PBEsol run on Ag6AsPS6 (space group R3), -1.2% uniaxial strain along [0001] finished: CBM effective mass = 0.45 mₑ
LDA run on Cs₂Pb₂Cl₃Br₃ (space group No. 8), -0.8% biaxial strain in the (100) plane finished: CBM effective mass = 0.33 mₑ
r2SCAN run on Hf₂SnSiO₈ (space group No. 47) finished: CBM effective mass = 0.48 mₑ
r2SCAN run on SnWO₅ (space group No. 107), at 6 GPa finished: CBM effective mass = 1.18 mₑ
PBE run on ordered Ga₀.₇₅Al₀.₂₅P (space group No. 25), -3% uniaxial strain along [001], other dimensions held finished: CBM effective mass = 0.32 mₑ
PBEsol run on rutile (titanium dioxide), +3.6% shear strain between [110] and [001] (remark: doubtful) finished: CBM effective mass = 0.83 mₑ [expt.: unstrained TiO2 (anatase, I41/amd): electron mass = 1 m_e (smallest effective mass, slightly oxygen-deficient)]
PW91 run on Y₃Sc₂GaN₆ (space group No. 156) finished: CBM effective mass = 0.29 mₑ
GFN1-xTB (tight binding) run on WSSe (space group No. 187) finished: CBM effective mass = 0.58 mₑ
PBEsol run on W₂MoO₉ (space group No. 164), +1.6% uniaxial strain along [0001], other dimensions held (remark: doubtful: the gap is so narrow that the bands may be inverted) finished: CBM effective mass = 0.22 mₑ
PBE run on ilmenite sodium antimonate finished: CBM effective mass = 0.39 mₑ
r2SCAN run on KLiSnN2 (space group P-4m2), -1% biaxial strain in the (100) plane finished: CBM effective mass = 0.22 mₑ
r2SCAN run on ZrSiC2 (space group P3m1) (remark: doubtful) finished: CBM effective mass = 0.76 mₑ
PBE run on Pb₂TiSnO₆ (space group No. 160), on the lattice of Pb2ZrSnO6 (remark: doubtful) finished: CBM effective mass = 0.59 mₑ
revPBE run on BaCaCu₄O₄ (space group No. 119) finished: CBM effective mass = 0.38 mₑ
PBEsol run on Al5P3As2 (space group R3m), +4.5% biaxial strain in the (0001) plane finished: CBM effective mass = 0.33 mₑ
PBEsol run on ZrGeSi₂O₈ (space group No. 156) finished: CBM effective mass = 0.68 mₑ
r2SCAN run on B1 lithium chloride, at 6 GPa finished: CBM effective mass = 0.42 mₑ
LDA run on GeS, sheet finished: CBM effective mass = 0.17 mₑ
PBE+D3(BJ) run on beta-tridymite SiO2 (space group P63/mmc), -1.6% biaxial strain in the (10-10) plane finished: CBM effective mass = 0.61 mₑ [expt.: SiO2 (amorphous): electron mass = 0.5 m_e (film, tunnelling effective mass, thermally grown thin oxide, Fowler-Nordheim tunnelling)]
PBEsol run on ordered Mg₀.₅Zn₀.₅O (space group No. 12), -2.4% uniaxial strain along [100] finished: CBM effective mass = 0.28 mₑ
rev-vdW-DF2 run on ordered W₀.₂₅Mo₀.₇₅Te₂ (space group No. 44) (remark: doubtful) finished: CBM effective mass = 0.48 mₑ
LDA run on PbBi₂TiO₆ (space group No. 146), +1% biaxial strain in the (0001) plane (remark: doubtful) finished: CBM effective mass = 0.85 mₑ
r2SCAN run on ordered MoSe₀.₅S₁.₅, sheet finished: CBM effective mass = 0.50 mₑ
PBEsol run on PbCd₃S₄ (space group No. 160) finished: CBM effective mass = 0.26 mₑ